First-principles data

| crystal | symmetry | system | theory | remark | surface energy [J m⁻²] |
|---|---|---|---|---|---|
| Cd3S2Se (010) | Imm2, no. 44 | 6.3 Å thick film | r²SCAN | - | 0.5 |
| Al3Sn (100) | I4/mmm, no. 139 | 10.6 Å thick film | PBE | doubtful: it includes the strain energy of another functional's geometry | 0.5 |
| Cd3SeTe2 | P3m1 | (11-20) surface, 9.2 Å film | revPBE+D3 | doubtful: it includes the strain energy of another functional's geometry | 0.4 |
| NiSi (010) | Pmmn, no. 59 | 6.5 Å thick film | PBEsol | - | 1.9 |
| Cs2TiCl3Br3 (11-20) | R3m, no. 160 | 14.8 Å thick film | PBE | doubtful: it includes the strain energy of another functional's geometry | 0.1 |
| ZrTi3N4 | C2/m | (010) surface, 6.1 Å film | PBE | doubtful: it includes the strain energy of another functional's geometry | 2.7 |
| Ga2AlSbAs2 (100) | Imm2, no. 44 | 8.3 Å thick film | PBEsol | - | 0.7 |
| Cu2GeSe4 | I-42m | (101) surface, 9.5 Å film | PET-OMat-S (machine-learned potential) | - | 0.3 |